Simulation summary

Task: estimate the transition-state theory on optB88-vdW//r2SCAN+rVV10 result for tetrakis(ethylmethylamido)hafnium adsorbed on amorphous Al2O3 with 7.2 OH per nm² (2.22 nm² cell, gas at 10 Pa) (remark: not checked against measurements; includes a surface proton's move; one patch of a glass that a learned potential made; the slab has a lower form).
Answer: log10(equilibrium coverage) of the molecularly adsorbed species at 250 °C, as a fraction of sites and with reactions neglected -2.8

Q: What does transition-state theory on r2SCAN+rVV10 give for ethanol adsorbed on amorphous WO3 with 4.1 OH/nm² (model of the native oxide on W) (supercell area 1.46 nm², p_gas = 10 Pa) (remark: not checked against measurements; one patch of a glass that a learned potential made)?
A: The log10(equilibrium coverage) of the molecularly adsorbed species at 250 °C, as a fraction of sites and with reactions neglected is -4.7.

Q: What does transition-state theory on HSE06-D3(BJ)//r2SCAN+rVV10 give for bis(cyclopentadienyl)ruthenium adsorbed on a full inhibitor layer of trimethoxy(propyl)silane (bound by Si(nPr)(OMe)3 + H* → SiC5H13O2* + CH4O; 2.8 per nm²), less one molecule per cell, on non-crystalline SiO2 with 4.1 surface OH groups per square nanometer (supercell area 1.45 nm², p_gas = 10 Pa) (remark: not checked against measurements; one patch of a glass that a learned potential made; the slab has a lower form; with estimated vibrations)?
A: The log10(equilibrium coverage) of the molecularly adsorbed species at 250 °C, as a fraction of sites and with reactions neglected is -6.0.

Task: estimate the transition-state theory on r2SCAN+rVV10 result for bis(ethylcyclopentadienyl)ruthenium adsorbed on a full inhibitor layer of ethanol (bound by EtOH → C2H5O* + ½ H2; 5.4 per nm²) on clean cobalt (0001) surface (supercell area 1.47 nm², p_gas = 10 Pa) (remark: not checked against measurements; with estimated vibrations).
Answer: log10(equilibrium coverage) of the molecularly adsorbed species at 250 °C, as a fraction of sites and with reactions neglected -9.1

Task: estimate the transition-state theory on r2SCAN+rVV10 result for HfI4 adsorbed on a full inhibitor layer of ethanol (bound by EtOH → C2H5O* + ½ H2; 5.7 per nm²) on clean ruthenium (0001) surface (supercell area 1.57 nm², p_gas = 10 Pa) (remark: not checked against measurements; it binds more strongly between the inhibitors; rates may be too high at low temperature; with estimated vibrations).
Answer: log10(equilibrium coverage) of the molecularly adsorbed species at 250 °C, as a fraction of sites and with reactions neglected -9.4

Task: estimate the transition-state theory on rev-vdW-DF2//r2SCAN+rVV10 result for MoCl5 adsorbed on a full inhibitor layer of 1,2,4-triazole (bound by triazole → C2H3N3*; 2.7 per nm²) on clean tungsten (110) surface (supercell area 1.48 nm², p_gas = 10 Pa) (remark: not checked against measurements; the inhibitors move aside, over an unknown barrier; with estimated vibrations).
Answer: log10(equilibrium coverage) of the molecularly adsorbed species at 400 °C, as a fraction of sites and with reactions neglected 0.0

Task: estimate the transition-state theory on r2SCAN+rVV10 result for bis(tert-butylimido)bis(dimethylamido)molybdenum adsorbed on a full inhibitor layer of trimethoxy(propyl)silane (bound by Si(nPr)(OMe)3 → SiC5H13O2* + CH2O* + ½ H2; 2.0 per nm²) on bare Mo(110) (1.54 nm² cell, gas at 10 Pa) (remark: not checked against measurements; with estimated vibrations).
Answer: log10(equilibrium coverage) of the molecularly adsorbed species at 250 °C, as a fraction of sites and with reactions neglected -8.0

Q: What does transition-state theory on ωB97M-V//r2SCAN+rVV10 give for H2O adsorbed on a full inhibitor layer of ethanol (bound by EtOH + OH* → C2H5O* + H2O; 4.1 per nm²) on non-crystalline TiO2 with 4.1 surface OH groups per square nanometer (supercell area 1.46 nm², p_gas = 10 Pa) (remark: r2SCAN+rVV10 missed its lab check on layers' densities and losses; one patch of a glass that a learned potential made)?
A: The log10(equilibrium coverage) of the molecularly adsorbed species at 250 °C, as a fraction of sites and with reactions neglected is -4.8.

Task: estimate the transition-state theory on optB88-vdW//r2SCAN+rVV10 result for SnCl4 adsorbed on (110)-oriented silicon terminated with one hydrogen per topmost surface atom (supercell area 1.25 nm², p_gas = 10 Pa) (remark: not checked against measurements).
Answer: log10(equilibrium coverage) of the molecularly adsorbed species at 250 °C, as a fraction of sites and with reactions neglected -8.3

Q: What does transition-state theory on optB88-vdW//r2SCAN+rVV10 give for bis(cyclopentadienyl)ruthenium adsorbed on a full inhibitor layer of aniline (bound by aniline → C6H6N* + ½ H2; 5.4 per nm²), less one molecule per cell, on bare Cu(111) (1.48 nm² cell, gas at 10 Pa) (remark: not checked against measurements; with estimated vibrations)?
A: The log10(equilibrium coverage) of the molecularly adsorbed species at 250 °C, as a fraction of sites and with reactions neglected is -6.1.

Q: What does transition-state theory on r2SCAN+rVV10 give for (cyclopentadienyl)tris(dimethylamido)hafnium adsorbed on a full inhibitor layer of hexafluoroacetylacetone (enol) (bound by Hhfac + NH2* → C5HO2F6* + NH3; 1.7 per nm²) on amorphous Si3N4 with 4.3 NH2 and 4.3 NH per nm² (1.16 nm² cell, gas at 10 Pa) (remark: not checked against measurements; one patch of a glass that a learned potential made; the slab has a lower form; with estimated vibrations)?
A: The log10(equilibrium coverage) of the molecularly adsorbed species at 250 °C, as a fraction of sites and with reactions neglected is -9.2.

Q: What does transition-state theory on optB88-vdW//r2SCAN+rVV10 give for HfCl4 adsorbed on a full inhibitor layer of acetic acid (bound by AcOH → C2H3O2* + ½ H2; 7.2 per nm²) on bare Pt(111) (1.67 nm² cell, gas at 10 Pa) (remark: not checked against measurements; with estimated vibrations)?
A: The log10(equilibrium coverage) of the molecularly adsorbed species at 250 °C, as a fraction of sites and with reactions neglected is -9.3.

Task: estimate the transition-state theory on optB88-vdW//r2SCAN+rVV10 result for H2O adsorbed on a full inhibitor layer of chlorotrimethylsilane (bound by SiMe3Cl + H* → SiC3H9* + HCl; 2.5 per nm²) on non-crystalline HfO2 with 6.7 surface OH groups per square nanometer (supercell area 1.19 nm², p_gas = 10 Pa) (remark: r2SCAN+rVV10 missed its lab check on layers' densities and losses; one patch of a glass that a learned potential made).
Answer: log10(equilibrium coverage) of the molecularly adsorbed species at 250 °C, as a fraction of sites and with reactions neglected -3.7

Task: estimate the transition-state theory on rev-vdW-DF2//r2SCAN+rVV10 result for HfCl4 adsorbed on a full inhibitor layer of (dimethylamino)trimethylsilane (bound by SiMe3(NMe2) + H* → SiC3H9* + C2H7N; 2.5 per nm²) on native-oxide model for ruthenium consisting of a disordered RuO2 layer on Ru(0001) with 3.8 OH per square nanometre (supercell area 1.57 nm², p_gas = 10 Pa) (remark: not checked against measurements; its electronic state is in doubt; one patch of a glass that a learned potential made; with estimated vibrations).
Answer: log10(equilibrium coverage) of the molecularly adsorbed species at 250 °C, as a fraction of sites and with reactions neglected -10.1

Q: What does transition-state theory on ωB97M-V//r2SCAN+rVV10 give for 3-hexyne adsorbed on hydroxylated monoclinic ZrO2 (-111) surface with a bridging OH density of 4.5 nm⁻² (supercell area 1.33 nm², p_gas = 10 Pa) (remark: not checked against measurements)?
A: The log10(equilibrium coverage) of the molecularly adsorbed species at 250 °C, as a fraction of sites and with reactions neglected is -5.4.

Task: estimate the transition-state theory on r2SCAN+rVV10 result for HfCl4 adsorbed on clean tantalum (110) surface (supercell area 1.23 nm², p_gas = 10 Pa).
Answer: log10(equilibrium coverage) of the molecularly adsorbed species at 250 °C, as a fraction of sites and with reactions neglected 0.0